Task: estimate the MACE-MPA-0 (machine-learned potential) result for WTa$_{2}$CN$_{2}$ (Pm) (remark: doubtful: it relaxed to a cell whose proportions differ from the given one's by over 8%).
Answer: frequency of the lowest Γ-point optical mode (negative values denote imaginary frequencies) 74.00 cm⁻¹

Task: estimate the PBE0 result for Al$_{2}$GaSb$_{3}$ (I-4m2) (uniaxial strain ∥ [001]: +1%).
Answer: calculated E$_{g}$ (direct) 2.123 eV

Task: estimate the LDA result for indium(II) telluride (Fm-3m) (+1% biaxial strain parallel to (001), zero out-of-plane strain).
Answer: frequency of the lowest Γ-point optical mode (negative values denote imaginary frequencies) 82.42 cm⁻¹

Q: What does revPBE give for ordered CdS$_{0.5}$Se$_{0.5}$ (P-4m2)?
A: The calculated electronic band gap is 0.84 eV.

Q: What does PBEsol give for a sheet of InSbTe3 (+1% biaxial strain in its plane) (remark: doubtful)?
A: The electron affinity (EA) is 4.63 eV.

Task: estimate the LDA result for Hf$_{3}$CN$_{2}$ (P-3m1) (under uniaxial strain of +2% in the [0001] direction, other dimensions fixed).
Answer: near-Fermi-level density of states (DOS, window half-width ≈ 0.2 eV) 0.269 states/eV per atom, E$_{strained}$ − E$_{unstrained}$ 6.634 meV/atom and tension-positive uniaxial stress 9.485 GPa

Task: estimate the PBEsol result for AlLaH$_{6}$ (R-3m) ((0001)-plane biaxial strain: +0.5%) (remark: without LO-TO splitting).
Answer: maximum zone-center phonon frequency (no LO-TO splitting) 1614 cm⁻¹

Q: What does PBEsol give for LiGaMo2O8 (P-1) (-3.6% biaxial strain in the (010) plane, other dimensions held)?
A: The frequency of the lowest Γ-point optical mode (negative values denote imaginary frequencies) is 85.13 cm⁻¹, the mean electronic dielectric constant ε$_{∞}$ is 4.101 and the long-wavelength refractive index n$_{∞}$ averaged over polarisation directions is 2.025.

Q: What does PBE give for wurtzite zinc telluride?
A: The density ρ is 5.419 g cm⁻³, the nearest-neighbor distance averaged over all atoms is 2.676 angstrom, the lattice parameter a is 4.362 angstrom, the lattice constant c is 7.179 angstrom and the average nearest-neighbor distance at the 4-coordinate Te site is 2.678 angstrom.
In experiments on it, a = 4.31, c = 7.09 Å (wurtzite, 298 K). In experiments on ZnTe (F-43m), the density is 5.72 g/cm³.

Q: What does HSE06@PBE give for Ge2Y2Te5 (P-3m1) (-0.75% biaxial strain in the (0001) plane)?
A: The calculated E$_{g}$ (direct) is 1.427 eV.

Task: estimate the MACE-MPA-0 (machine-learned potential) result for Ta$_{2}$SbAsO$_{10}$ (Pm) (at a pressure of 10 GPa).
Answer: average volume per atom 13.0 Å3/atom

Task: estimate the LDA result for NiCo$_{5}$Ir$_{2}$ (C2/m) (uniaxial strain ∥ [100]: +1.6%).
Answer: near-Fermi-level density of states (DOS, window half-width ≈ 0.2 eV) 1.399 states/eV per atom, spin polarization around the Fermi energy -16.72 % and largest atomic spin magnetic moment 1.623 μB